Simulation summary

MgO, B–B defect pair (BMg–BMg), charge -1, spin 1/2, about C2v symmetry, nucleus: Mg with 6 O at 2.03 to 2.18 Å, 2.67 Å from the atom with the most spin, mean of 4 alike by PBEsol on HSE06 geometries (remark: the isotropic part lacks core polarization) => ²⁵Mg isotropic hyperfine coupling constant 0.60 MHz, axial component b of the ²⁵Mg hyperfine tensor (A∥ = A_iso + 2b) 0.12 MHz